Calculated properties

A 2D form of HfVS$_4$ was studied in PBEsol, where its vacuum work function equals 5.90 eV.
chromium orthoniobate (#65) (keeping the VNbO$_4$ lattice) was studied in HSE06, where its largest single-site spin moment (m$_{max}$) equals 2.465 μB.
Within PBE, SrTaNO2 (Pmc21) (remark: doubtful: it includes the strain energy of another functional's geometry) is found to have a formation enthalpy of -2.40 eV per atom.
ordered Hg$_{0.5}$Cd$_{0.5}$Te (#186) (keeping the HgZnTe$_2$ lattice) was studied in MACE-MPA-0 (machine-learned potential), where its lowest q = 0 optical phonon frequency ν$_{opt}$ (minus sign if imaginary) equals 14.32 cm-1.
Within GFN1-xTB (tight binding), ordered AlP$_{0.25}$As$_{0.75}$ (#25) (remark: without LO-TO splitting) is found to have a highest-frequency Γ mode without LO–TO splitting of 404 cm-1.
Within PBE+D3(BJ), Bi$_3$SbTe$_6$ (#160) ((0001)-plane biaxial strain: -2%) is found to have an average volume per atom of 32.5 Å³/atom.
Al$_5$GaN$_6$ (#157) (-3% axial strain in the [0001] direction) was studied in PBEsol, where its avg. transverse strain ε$_T$ equals 0.684 %.
Within SevenNet-l3i5 (machine-learned potential), HfO2 (P42/nmc) is found to have a relative energy vs. the Pca21 polymorph of 27.85 meV atom⁻¹.